| Formula | Symmetry | System | Method | Remark | Result |
|---|---|---|---|---|---|
| Cu3Au-type PtNi3 | - | - | LDA | - | density of states within about 0.2 eV of the Fermi energy 1.681 states/eV per atom; average Fermi velocity 2.509 10⁵ m/s; spin polarisation in the vicinity of the Fermi level -52.53 %; maximum spin magnetic moment on a single atom 0.611 Bohr magnetons; magnetocrystalline anisotropy energy (positive for an easy axis) 0.000 meV atom⁻¹; magneto-crystalline anisotropy energy (MAE) per volume (positive values favour an easy axis) 0.000 MJ/m³ |
| Li2MgCoN2 | R3m | - | r2SCAN | not the ground state | a-axis lattice constant 3.463 Å; cell parameter along the c axis 16.85 Å; density 3.564 g/cm^3; mean nearest-neighbor separation 2.057 Å; mean bond length at the Mg site for 10-fold coordination 2.350 Å |
| MgBeZn2O4 | I-42m | - | r2SCAN | - | V/N 10.4 Å^3/atom |
| Pb6Te3Se2S | Pmm2 | - | r2SCAN+rVV10 | doubtful | electron effective mass m* 0.17 m_0 |
| WSTe | R3m | sheet, 1 layer | PBEsol+D3(BJ)+SOC | doubtful | CBM depth below vacuum 4.53 eV |
| YInGeS4 | P21 | neutral In_Y center, 28-site supercell | PBEsol | - | mean radial displacement of the defect's first coordination shell (positive outward) -0.014 Å; largest displacement of a host atom 0.456 Å |
| CdGa2HfO6 | P-3m1 | (10-10) surface, 5.9 Å film | r2SCAN | - | theoretical E_gap 2.14 eV |
| Y6Ru5Ag | Immm | - | PET-MAD-S 1.6 (machine-learned potential) | - | enthalpy of formation -0.38 eV per atom |
| HfTa3Si2 | Fmm2 | - | HISS+SOC | - | theoretical E_gap 0.00 eV |
| CaRh2GeP | I4mm | neutral P_Ge center, relative to the pure elements, supercell of 25 atoms | PBEsol | - | energy of formation -0.31 eV |
| ZrS (zirconium monosulfide) | - | slab cut parallel to the (100) plane, approximately 9 Å thick | TM | - | theoretical E_gap 0.00 eV |
| WHfSiGe3 | C2 | - | r2SCAN | - | V/N 16.0 Å^3/atom |
| (10-10) Ca2Ag surface | P-62m | 21.2 Å slab | GAM | doubtful | density of states within about 0.2 eV of the Fermi energy 0.831 states/eV per atom |
| Ag3Zn3Al | P63/m | - | r2SCAN+SOC | - | density of states within about 0.4 eV of the Fermi energy 0.235 states/eV per atom |
| Pt2Pd2Ni5 | C2/m | - | PBEsol | - | polycrystalline longitudinal elastic wave velocity v_l 5.130 km s⁻¹; transverse wave speed c_T in a polycrystalline solid 2.588 km s⁻¹; elastic-constant Debye temperature T_D 372.5 K |
| (100) SmScSi surface | I4/mmm | 4.2 Å slab | r2SCAN | - | vacuum work function 2.87 eV |
| AlGaNb2O8 | Cm | - | SevenNet-0+D3(BJ) (machine-learned potential) | - | V/N 12.4 Å^3/atom |
| (10-10) Ti2Si surface | P-62m | 5.9 Å slab | LDA | - | vacuum work function 4.04 eV |
| Fe2PtNi | I4/mmm | - | PBEsol | - | magnetization M 1.60 μ_B/atom |
| Cd2HgS3 | P3m1 | (11-20) surface, 6.2 Å film | PBEsol | - | theoretical minimum direct band gap 1.405 eV |
| Ta3NbSe8 | P-3m1 | - | LDA | - | density of states within about 0.4 eV of the Fermi energy 0.490 states/eV per atom; TaSe2–NbSe2 mixing energy (P-3m1 endmembers as reference) -1.274 meV atom⁻¹ |
| TiVO4 | P-1 | - | HISS | - | theoretical gap between the highest occupied and lowest unoccupied levels 3.956 eV; maximum spin magnetic moment on a single atom 0.800 Bohr magnetons |
| In3BN4 | P63mc | - | PET-OMAD-S (machine-learned potential) | - | enthalpy of formation -0.14 eV per atom |
| LaAu3As2 | P-1 | - | PET-OMAD-S (machine-learned potential) | - | incompressibility 78 GPa |
| (100) YRhBi2 surface | P4/nmm | 9.0 Å slab | r2SCAN | - | mean nearest-neighbor separation 2.838 Å; height difference between the highest and lowest nuclei in the film 8.151 Å; minimum distance between any two atoms 2.709 Å |
| (11-20) SrPbSe2 surface | R-3m | 6.5 Å slab | HSE06 | - | E_vac − E_VBM 4.17 eV |
| La2RhAu3Zn4 | P-4m2 | neutral Au vacancy (5-fold site), 30-atom cell | HISS | - | density of states within about 0.4 eV of the Fermi energy 0.453 states/eV per atom |
| TlPdF3 | Pm-3m | neutral F vacancy, 40-atom cell | HSE06 | doubtful: the cells may be in different spin or electronic states, so their differences needn't come from the stated change | density of states within about 0.4 eV of the Fermi energy 0.195 states/eV per atom |
| Ra3Mg2Sb4 | C2/m | Bi substituting for Sb (3-fold site), 1 in 16 | PET-MAD-S 1.6+D3(BJ) (machine-learned potential) | - | ΔE_sub 0.40 eV |
| Ru2AlSi | P4/mmm | - | HSE06 | - | theoretical E_gap 0.00 eV |
| HfPd5Cu2 | C2/m | neutral Vac_Pd center (next to 4 Hf and 8 Pd), 32-site supercell | r2SCAN | - | mean radial displacement of the defect's first coordination shell (positive outward) -0.040 Å; largest displacement of a host atom 0.057 Å |
| HfTaMn2 | P4/mmm | - | MS-B86bl | - | density of states within about 0.4 eV of the Fermi energy 0.793 states/eV per atom; spin polarisation in the vicinity of the Fermi level -29.20 %; maximum spin magnetic moment on a single atom 0.306 Bohr magnetons |